DFT results

Compound & Space group & Theory & Result \\
\hline
hexagonal HoMgIn & P-62m & DFT-r2SCAN & absorption of a small sphere in water (400 to 700 nm) 15 μm²/μm³; absorption of a small sphere in water (700 to 1350 nm) 3.3 μm²/μm³ \\
monoclinic Cs3Cr2O8H & C2/m & r2SCAN + SOC & valence spin splitting 0.00 meV; valence spin splitting coefficient α 0.00 eV Å; conduction spin splitting 0.00 meV; conduction spin splitting coefficient α 0.00 eV Å \\
hexagonal Ti4GaAsN2 & P-6m2 & DFT-r2SCAN & mean Bader charge (Ti) 1.51 e; mean Bader charge (Ga) -1.01 e; mean Bader charge (As) -1.22 e; mean Bader charge (N) -1.91 e \\
rhombohedral Hf3TaAl8 & R3m & DFT-r2SCAN & mean interband ε2 from 800 to 2500 nm 35 \\